Simulation summary

At the r²SCAN level, Lu3Au3Sb4 in I-43d shows a direction-averaged CLTE at 300 K (full QHA with r2SCAN) of 15.5 ppm/°C and a percentage of the positive CTE contribution offset by negative-Grüneisen modes at 300 K (r2SCAN) of 0.00 %. At the r²SCAN level, Dy3Au3Sb4 in I-43d shows a direction-averaged CLTE at 300 K (full QHA with r2SCAN) of 14.7 ppm/°C and a percentage of the positive CTE contribution offset by negative-Grüneisen modes at 300 K (r2SCAN) of 0.00 %. According to r²SCAN, 9R-Si in R-3m has a direction-averaged CLTE at 300 K (full QHA with r2SCAN) of 2.9 ppm/°C, a percentage of the positive CTE contribution offset by negative-Grüneisen modes at 300 K (r2SCAN) of 27 %, a minimum eigenvalue of the thermal expansion tensor at T = 300 K calculated with r2SCAN of 2.8 ppm/°C, a maximum coefficient of linear thermal expansion in any direction at 300 K (r2SCAN) of 3.0 ppm/°C and an axial CTE anisotropy Δα (max − min) at T = 300 K, r2SCAN of 0.2 ppm/°C. In the lab, Si (Fd-3m) shows a linear thermal expansion coefficient of 2.6 10⁻⁶/K (substrate). According to r²SCAN+rVV10, MgBeSe2 in I-42d has a direction-averaged CLTE at 300 K (full QHA with r2SCAN) of 7.2 ppm/°C and a percentage of the positive CTE contribution offset by negative-Grüneisen modes at 300 K (r2SCAN) of 12 %.